r2SCAN+rVV10 run on antipolar orthorhombic (Pbca) ZrO2 with Lu on 6.25% of the cation sites and compensating vacancies on 1.56% of the O sites, clamped to the polar phase's (111) plane at +2% biaxial strain, in its own lowest orientation, one quasi-random Zr30Lu2O63 cell finished: effective coordination number of Lu = 6.4, average first-shell bond length of Lu = 2.238 angstrom, effective coordination number of Zr = 6.7, average first-shell bond length of Zr = 2.159 angstrom, effective coordination number of O = 3.4, average first-shell bond length of O = 2.162 angstrom